Within r2SCAN+rVV10, Ge2 S5 Se1 Te1 in Cm is found to have a formation energy of -0.17 eV per atom. Within HSE06 hybrid DFT, MgYPt2Si2 in P-3m1 is found to have a theoretical band gap of 0.00 eV. A neutral Co-on-Cr antisite (Co_Cr) in Co2 Cr1 Zn2 in I4/mmm (relative to the pure elements, supercell of 25 atoms) was studied in SevenNet-l3i5 (machine-learned potential), where its formation energy equals 0.26 eV. Within DFT (PBEsol), Fe1 Rh3 Sc4 in I4/mmm is found to have a lowest optical phonon at the zone centre (negative if imaginary) of 141.6 cm⁻¹. The (001) surface of CaLa4N4 in I4/m (7.9 Å film) was studied in SG4, where its density of states within about 0.2 eV of the Fermi level equals 0.678 states/eV per atom. the Mo1 V3 (010) surface in Cmcm (d_slab = 16.8 Å) was studied in EV93, where its work function equals 4.18 eV. Within HSE06 hybrid DFT, a Ge-for-Sn substitution (Ge_Sn) in Rh7 Sn1 in Fm3̄m (1 in every 4 substituted) is found to have a density of states within about 0.4 eV of the Fermi level of 0.725 states/eV per atom. Within HSE06 hybrid DFT, a neutral Ra vacancy in Ra2ZnTeO6 in Fm-3m (30-atom cell) is found to have a theoretical widest gap near the Fermi level of 1.459 eV, a theoretical gap between filled and empty levels of 0.000 eV, a net spin moment of the cell of 2 μB and a largest spin moment on one atom of 0.174 μB. Within N12, the (110) surface of Ca4AgCuN2 in Amm2 (4.3 Å film) is found to have a work function of 3.13 eV. A Cd-for-Mg substitution (Cd_Mg) in Au3 Ba2 Mg1 Zn4 in P4̄m2 (1 in every 4 substituted) was studied in optB88-vdW, where its density of states within about 0.4 eV of the Fermi level equals 0.491 states/eV per atom. Within r2SCAN meta-GGA, the neutral Ta vacancy (V_Ta) in B3 Ta1 Ti1 in Cmcm (50-atom simulation cell) is found to have a density of states within about 0.4 eV of the Fermi level of 0.208 states/eV per atom. A neutral Sc vacancy (site 2 of 2) in Sc6S5 in C2/m (33-atom cell, S-rich) was studied in DFT (PBEsol), where its formation energy equals -1.57 eV. Within r2SCAN+SOC, the Hf1 Sn1 Zr1 (101̄0) surface in P6̄2m (d_slab = 13.3 Å) is found to have a density of states within about 0.2 eV of the Fermi level of 0.789 states/eV per atom. Within HSE06+D3(BJ), a Sc-for-Ta substitution (Sc_Ta) in S2 Ta1 in R3̄m (25% Sc doping) is found to have a density of states within about 0.4 eV of the Fermi level of 0.240 states/eV per atom. Within r2SCAN+D4, a Te-for-P substitution (Te_P) (site 1 of 2) in Mg1 P2 in P4₃2₁2 (1 in every 32 substituted) is found to have a theoretical widest gap near the Fermi level of 1.317 eV and a theoretical gap between filled and empty levels of 0.000 eV. Within DFT (PBEsol), TiV2C2 in Immm is found to have a density of states within about 0.4 eV of the Fermi level of 0.435 states/eV per atom.